Task: estimate the r²SCAN result for rhombohedral Rb2FeRuO6 (R3m) (remark: doubtful: the cell and its end members may not have kept one structure).
Answer: alloy formation enthalpy from the R-3m parent compounds RbRuO3 and RbFeO3 -59.85 meV/atom